Simulation summary

| Crystal | System | Method | Remark | Binding energy (positive if bound) relative to interstitial H 5.3 Å into the amorphous HfO2 (Fermi level at the VBM of monolayer WSe2) [eV] | Binding energy (positive if bound) relative to interstitial H 5.3 Å into the amorphous HfO2 (Fermi level at mid-gap of monolayer WSe2) [eV] | Binding energy (positive if bound) relative to interstitial H 5.3 Å into the amorphous HfO2 (Fermi level at the CBM of monolayer WSe2) [eV] |
|---|---|---|---|---|---|---|
| O dangling bond (back-bonded to two Hf atoms) with added H near the amorphous HfO2/monolayer WSe2 interface | 1.5 Å into the a-HfO2 from interface 1 | HSE06+D3(BJ) | one site in one model; a lower structure may be missing; not checked against measurements | 0.98 | 0.98 | 0.51 |